formula  case  theory  remark  energy of the +1/-1 transition level relative to the valence-band edge of In0.5Ga0.5As [eV]
near-interface V_As–O defect at Al2O3 on the cation-terminated In0.5Ga0.5As(001) surface  2.0 Å into the In0.5Ga0.5As from interface 1, the upper cation-terminated (001) face of In0.5Ga0.5As against Al2O3  TASK  one site in one model; includes a wider rearrangement of the stack; the same calculation in HSE06 missed its lab check  0.81